Calculations on orthorhombic MnAlSi (Pnma, no. 62) with DFT-r2SCAN yield a hole mass (harmonic mean over directions) of 0.914 m_e.
With optB88-vdW, we obtain for a sheet of monoclinic ZrV2Te6 (C2/m, no. 12) (2-layer) (remark: doubtful: the cells may differ in a second way, such as a distortion that only some of them made, so their differences needn't come from the stated change) a density of states within about 0.2 eV of the Fermi level of 0.603 states/eV per atom, a spin polarisation near the Fermi level of 67.30 % and a largest spin moment on one atom of 1.515 μB.
Calculations on monoclinic ZrMo2O8 (C2/c, no. 15) with DFT-r2SCAN (remark: doubtful: two programs disagree under PBEsol) yield an extinction coefficient at 193 nm of 1.247.
With vdW-DF-cx, we obtain for Ru substituting for Fe in MnFeSi2 (P4/mmm) (1 in 8) (remark: doubtful: it includes the strain energy of another functional's geometry) a substitution energy of 0.2 eV.
With PET-OMat-S (machine-learned potential), we obtain for orthorhombic Pt2B(010) surface (Pnnm, no. 58) (11.2 Å thin film) a surface energy of 1.8 J/m2.
Calculations on Hf2C (Fd-3m) with r2SCAN+SOC yield a density of states within about 0.4 eV of the Fermi level of 0.373 states/eV per atom.
With DFT-HSE06, we obtain for tetragonal La2InGe2 (P4/mbm, no. 127) a density of states within about 0.4 eV of the Fermi level of 0.405 states/eV per atom.
Calculations on monoclinic Ca4Zn4As3PH4 (Cm, no. 8) with DFT-r2SCAN yield a volume of 18 Å³/atom.
With HISS+SOC, we obtain for orthorhombic WNiAl(100) surface (Cmmm, no. 65) (8.1 Å thin film) a calculated band gap of 0.0 eV.
Calculations on RuPt14Pd (P4/mmm) with DFT-r2SCAN yield a density of states within about 0.4 eV of the Fermi level of 1.420 states/eV per atom.
With BEEF-vdW, we obtain for tetragonal Ti8Zn(001) surface (I4/mmm, no. 139) (7.8 Å thin film) a work function of 3.9 eV.
With r2SCAN+D3(BJ), we obtain for a sheet of rhombohedral ordered In0.5Ga0.5S0.5Te0.5 (R3m, no. 160) (2-layer) a cleavage energy of 0.3 J/m2.
Calculations on the (100) surface of TiCu8 (I4/mmm) (7.7 Å film) with DFT-HSE06 yield a work function of 4.5 eV.
Calculations on tetragonal CaY2As2(100) surface (P4/mbm, no. 127) (3.9 Å thin film) with DFT-PBEsol yield a calculated band gap of 0.0 eV.
With BEEF-vdW, we obtain for a Te-for-I substitution (Te_I) in monoclinic BeZnI4 (C2, no. 5) (on 1 of 24 sublattice sites) a net spin moment of the cell of 1.002 μB and a largest spin moment on one atom of 0.419 μB.
With DFT-PBEsol, we obtain for a (101) film of MgSc4Ag (~13 Å thick) a density of states within about 0.2 eV of the Fermi level of 1.750 states/eV per atom.
With HISS, we obtain for a sheet of monoclinic ordered In0.25Ga0.75Se (Cm, no. 8) (2-layer) a calculated band gap of 2.6 eV.
With DFT-HSE06, we obtain for tetragonal LiAgSO4(100) surface (I-4, no. 82) (5.1 Å thin film) a mean distance to the nearest neighbour of 1.640 Å, a distance between the film's outermost nuclei of 4.656 Å and a shortest distance between two atoms of 1.452 Å.
Calculations on a Sn-for-Ga substitution (Sn_Ga) (site 2 of 3) in orthorhombic Ca2Au3Ga4Al (C222, no. 21) (on 1 of 12 sublattice sites) with DFT-HSE06 yield a substitution energy of 0.2 eV.
Calculations on orthorhombic Mo3Pd13 (Amm2, no. 38) with DFT-r2SCAN yield a density of states within about 0.4 eV of the Fermi level of 0.848 states/eV per atom.
Calculations on the neutral Ta vacancy (V_Ta) (11-fold site) in hexagonal Ta6Ga5 (P63/mmc, no. 194) (44 atoms per supercell) with DFT-PBEsol yield a density of states within about 0.4 eV of the Fermi level of 0.485 states/eV per atom.
With DFT-HSE06, we obtain for hexagonal MgSn5(10-10) surface (P-62m, no. 189) (14.8 Å thin film) a calculated band gap of 0.0 eV.
Calculations on rhombohedral BaCuZn2(11-20) surface (R3m, no. 160) (6.5 Å thin film) with DFT-r2SCAN yield a density of states within about 0.2 eV of the Fermi level of 0.430 states/eV per atom.
With r2SCAN+rVV10, we obtain for the neutral Cl vacancy (V_Cl) (site 2 of 2) in monoclinic TcCl3 (C2/m, no. 12) (32 atoms per supercell) a mean outward shift of the defect site's first shell of neighbours of 0.055 Å and a largest shift of a host atom of 0.152 Å.